Crystal; Case; Functional; Remark; Result
gas-phase reaction GeHEt3 → GeEt3 + H; -; ωB97M(2)//PBE0-D3(BJ); -; bond dissociation enthalpy at 298 K 359.4 kJ/mol
the gas-phase dissociation BMeEt → BEt + CH3; -; ωB97M-V//ωB97X-D3(BJ); not checked against measurements; bond dissociation energy D_0 3.18 eV
NH on the Ru(0001) surface covered by one monolayer of H occupying fcc threefold hollows; coverage 0.99 per nm², intact; vdW-DF2; "not checked against measurements; at best metastable, as a reacted form is lower in r2SCAN+rVV10; a bond of the surface opens"; Ead (negative values indicate attraction to the surface) -3.39 eV
(2×2) phase of fcc-site O on Ir(111) at 1/4 ML coverage; "O atom (in CO; bonded to C) of reacted COS (split into CO (on Ir) and S (on Ir)), coverage 0.98 per nm²"; PBEsol ΔSCF on r2SCAN+rVV10 geometries; "its lab check passed, but had no case like this; other products may be lower"; Fermi-referenced O 1s XPS binding energy calibrated to a single measured peak 532.21 eV
a free-standing (010) film of 6 cation layers cut from monoclinic (P21/c) HfO2; at +3% biaxial strain, bare; HSE06 on r2SCAN+rVV10 geometries; "this method missed its lab check; the k-mesh can miss a band edge"; ionisation energy I from bulk Ev (mean of top and bottom faces) 8.99 eV
lithium- and scandium-codoped wurtzite ZnO, with 25% and 25% of cation sites occupied, respectively; stress-free, one quasi-random Zn24Li12Sc12O48 cell; LDA; not checked against measurements; "clamped static relative permittivity perpendicular to the c axis 9.13; low-frequency dielectric constant for E ∥ c, clamped cell 16.34"
HCl adsorbed on β-Si3N4(0001) with 6.0 F and 6.0 NH per nm²; coverage 0.67 per nm², intact; CCSD(T)-corrected RPA+rSE//r2SCAN+rVV10; not checked against measurements; Ead (negative values indicate attraction to the surface) -0.23 eV
α-cristobalite SiO2(101) with 4.9 NH2 per nm²; reaction N-H* + Sn(NMe2)4 → N-Sn(NMe2)3* + HNMe2 (first ligand exchange), 1.63 nm² cell; RPBE//r2SCAN+rVV10; "not checked against measurements; the surface is metastable, as it has a lower form"; "binding energy before reaction (negative if bound) 0.40 eV; reaction energy with both reactants and products at infinite separation 0.33 eV; E_rxn at the most stable site found (separated products vs. separated reactants) 0.17 eV; energy of the adsorbed products relative to the separated reactants, before desorption 1.32 eV; desorption energy of the gaseous product -0.99 eV"
amorphous-phase In2O3; "In atom (bonded to 6 O; 3.61 Å from the defect) at an O vacancy (charge +2; the missing O was bonded to 3 In; nearest metals In at 2.5 Å, In at 2.9 Å, In at 3.2 Å, In at 3.6 Å and In at 3.8 Å)"; r2SCAN; "such values missed their lab check, which had only other elements; a learned potential made the glass; includes a lasting rearrangement of the glass; the sign means little, as η is near 1"; "C_Q(¹¹⁵In) -149 MHz; asymmetry parameter of the nuclear quadrupole interaction 0.91"
Co/o-Hf0.5Zr0.5O2/Co stack in short circuit ((111)-oriented Pca2_1 film, (0001)-oriented metal); 6 cation planes thick, ordered alloy, hcp Co strained to fit the film, abrupt single-domain model, polarization counted from cubic fluorite; LDA on r2SCAN+rVV10 geometries; the same calculation in HSE06 missed its lab check; "EC − EF at the interface that the polarisation points away from 1.36 eV; electron injection barrier at the electrode to which the polarization points 1.34 eV; p-type Schottky barrier with polarisation pointing away from the interface 2.61 eV; φBp at the interface where P points from the film into the electrode 2.63 eV"
2H-AlN; complex of substitutional Li on the Al site and substitutional Ti on the Al site, in its lowest form at each charge; DD-r2SCAN; not checked against measurements; "relaxation volume for q = -1, EF at the VBM 5.2 Å³; charge-state -1 relaxation volume, Fermi level pinned to the conduction band edge -1.8 Å³; dE_f/dε_∥ ((001) biaxial strain, tension positive, charge state -1, EF = E_VBM) -289 meV/%; lowest slope of formation energy vs. tensile strain among defect orientations, uniaxial stress along [100], charge -1, Fermi level at the valence band maximum -115 meV/%; strain coefficient of the formation energy (tension positive) for uniaxial loading along [100] with free lateral relaxation, most positive over orientations, charge -1, Fermi level at EV -97 meV/%"
gas-phase reaction of WCl5 with HN(CH3)2 to form W(N(CH3)2)Cl4 by proton transfer and HCl elimination; -; ωB97M-V//ωB97X-D3(BJ); "this method missed its lab check on transition metals' reaction enthalpies; strong spin-orbit coupling is left out"; "ΔrH(298 K) -31.4 kJ/mol; free enthalpy of reaction ΔrG at 100 °C and 1 bar -26.2 kJ/mol; free enthalpy of reaction ΔrG at 200 °C and 1 bar -24.4 kJ/mol; free enthalpy of reaction ΔrG at 300 °C and 1 bar -22.7 kJ/mol; free enthalpy of reaction ΔrG at 400 °C and 1 bar -21.0 kJ/mol"